According to HSE06 hybrid DFT, the (110) surface of MgSc2Zn [P4mm] (4.4 Å film) has a calculated band gap of 0.0 eV. At the HSE06 hybrid DFT level, CsFr3H4O4 [P1] shows a calculated band gap of 4.5 eV. According to PBE0, Al3As4Ga [P-43m] has a calculated band gap of 2.6 eV. As measured, Ga0.25Al0.75As (alloy, F-43m) has a band gap of 2.0 eV (300 K, indirect, Schottky barrier photoresponse). According to HSE06 hybrid DFT, Ge2O6V [C2/c] (remark: doubtful) has a calculated band gap of 2.6 eV.